First-principles data

[r²SCAN+U] monoclinic Cs2NaMnF6 in C2/m, (100) facet, terminated by Cs over F and Cs, from the bulk band edges: E_vac − E_CBM = 3.02 eV
[r²SCAN+rVV10] monoclinic C8H14N2O9Sr in C2/c, (20-1) facet, terminated by 2 H (out of H2O) over HO2, from the bulk band edges: E_vac − E_CBM = 1.63 eV
[HSE06] monoclinic TmTaO4 (thulium tantalate) in P2/c, (001) facet, terminated by a half layer of O over O, from the bulk band edges (remark: 4f levels left out): E_vac − E_CBM = 3.10 eV
[r²SCAN] tetragonal Ca4AsNSe in I4mm, (110) facet, terminated by a half layer of Ca over Ca2AsNSe, from the bulk band edges: E_vac − E_CBM = 0.90 eV
[HSE06] orthorhombic RbBaMnO4 in Pnma, (210) facet, terminated by O over O, from the bulk band edges: E_vac − E_CBM = 2.47 eV
[HSE06] α-zinc pyrovanadate in C2/c, (111) facet, terminated by O over O, O and ZnV2O, from the bulk band edges: E_vac − E_CBM = 5.16 eV
[HSE06] monoclinic Cd2Sn2As3P in C2, (100) facet, terminated by a half layer of As over CdSn, from the bulk band edges: E_vac − E_CBM = 4.73 eV
[r²SCAN] YVO4 in I41/amd, (110) surface, ending in 2 O over YV, from the bulk band edges: E_vac − E_CBM = 4.80 eV
[r²SCAN] Al2SiO4F2 in Pnma, (110) surface, ending in half a plane of O over Al, O, O, SiF2, AlO, AlO, SiF2, O, O, Al, 2 O and Al, from the bulk band edges: E_vac − E_CBM = 1.20 eV
[HSE06] tetragonal Mg2SnO4 (magnesium orthostannate) in P4122, (100) facet, terminated by a half layer of O over a half layer of Mg, a half layer of O and MgSn, from the bulk band edges: E_vac − E_CBM = 2.76 eV
[r²SCAN+U] monoclinic Cu2CoB2O6 in P21/c, (10-1) facet, terminated by O over 2 Cu and 2 O, from the bulk band edges: E_vac − E_CBM = 4.59 eV
[HSE06] Gd2Si2O7 in Pnma, (100) surface, ending in Si over 2 O, from the bulk band edges: E_vac − E_CBM = 0.77 eV
[r²SCAN+rVV10] Mg3HgTe4 in P-43m, (110) surface, ending in MgHgTe2 over Mg2Te2, from the bulk band edges: E_vac − E_CBM = 4.42 eV
[r²SCAN] monoclinic NdP5 in P21/m, (100) facet, terminated by Nd over 3 P, from the bulk band edges (remark: 4f levels left out): E_vac − E_CBM = 3.72 eV
[HSE06] orthorhombic BaCaGa4O8 in Imm2, (100) facet, terminated by BaCaO2 over O, from the bulk band edges: E_vac − E_CBM = 1.59 eV
[HSE06] orthorhombic La2MgZnS5 in Cmc21, (100) facet, terminated by La2MgZnS5 over La2MgZnS5, from the bulk band edges: E_vac − E_CBM = 3.41 eV
[r²SCAN] tetragonal Al2CS in I-42d, (101) facet, terminated by a half layer of S over Al, from the bulk band edges: E_vac − E_CBM = 4.07 eV
[r²SCAN] Sr2Cu2ZnO2S2 in I4/mmm, (101) surface, ending in ZnO over S, from the bulk band edges: E_vac − E_CBM = 3.09 eV
[HSE06] orthorhombic GeF2 (germanium difluoride) in P212121, (101) facet, terminated by Ge over F, from the bulk band edges: E_vac − E_CBM = 1.99 eV
[HSE06] Sr4HfO6 in R-3c, (02-21) surface, ending in O (out of Sr2O2) over O and Sr, from the bulk band edges: E_vac − E_CBM = -0.27 eV
[r²SCAN] trigonal SrRhTeO6 in P-31c, (10-12) facet, terminated by 4 O over RhTe, from the bulk band edges: E_vac − E_CBM = 5.47 eV
[HSE06] monoclinic Na3AlS3 in P21/c, (10-2) facet, terminated by Na over Na, from the bulk band edges: E_vac − E_CBM = 0.94 eV
[r²SCAN] CaMn2Bi2 in P21/m, (001) surface, ending in Bi over Mn, from the bulk band edges: E_vac − E_CBM = 4.15 eV
[HSE06] monoclinic TaVO5 in P21/c, (100) facet, terminated by O over V and 2 O, from the bulk band edges: E_vac − E_CBM = 5.94 eV
[r²SCAN] monoclinic LuCu2O4 in C2/c, (110) facet, terminated by a half layer of Cu over LuO, from the bulk band edges: E_vac − E_CBM = 5.30 eV
[r²SCAN] monoclinic BaSn2O3 in C2/c, (110) facet, terminated by O over 2 Sn, O and Ba2O2, from the bulk band edges: E_vac − E_CBM = 3.09 eV
[HSE06] monoclinic LuTa3O9 in P21/m, (10-1) facet, terminated by 2 O over Lu and O, from the bulk band edges: E_vac − E_CBM = 2.26 eV
[r²SCAN] tetragonal indium sulfide, (110) facet, terminated by a half layer of In3S6 over In, from the bulk band edges: E_vac − E_CBM = 5.20 eV
[HSE06] monoclinic Rb3NpO4(OH)2·H2O in P21/c, (011) facet, terminated by RbO over a half layer of H and H, from the bulk band edges: E_vac − E_CBM = 2.17 eV
[r²SCAN] alpha-strontium germanate, (10-1) facet, terminated by O over Sr, from the bulk band edges: E_vac − E_CBM = 3.15 eV
[r²SCAN+rVV10] Ag2CdGeTe2Se2 in C2, (001) surface, ending in half a plane of Cd over Te, from the bulk band edges: E_vac − E_CBM = 4.91 eV
[r²SCAN] CuFe2InSe4 in I-42m, (112) surface, ending in 3 Se over Se, from the bulk band edges: E_vac − E_CBM = 5.20 eV